First-principles data

gaseous PH(NH2), name: amidohydridophosphorus by B2GP-PLYP-D3(BJ)//ωB97X-D3(BJ) (remark: not checked against measurements; a structure keeps a stray imaginary mode) => vertical ionisation energy (VIE) 7.43 eV, adiabatic ionization energy 7.36 eV, adiabatic electron affinity EA_ad 0.45 eV
gaseous GeF2(OH)2, name: difluorodihydroxygermane by CCSD(T)//ωB97X-D3(BJ) (remark: not checked against measurements) => vertical ionisation energy (VIE) 13.27 eV, adiabatic ionization energy 12.12 eV, adiabatic electron affinity EA_ad 0.57 eV, VDE of the anion 3.06 eV